According to PBEsol+DMFT at 600 K, CaFe2O5 [Pmmn] (double counting: following, kelvin: 600) has a relative DMFT spectral weight of the magnetic ions at the poorer gap edge (taken as 0 for no gap or a gap set by a wide band) of 44 %. At the r2SCAN meta-GGA level, Cs2Ga2Sn3O10 [C2/m] shows a ΔE_f of -1.89 eV per atom.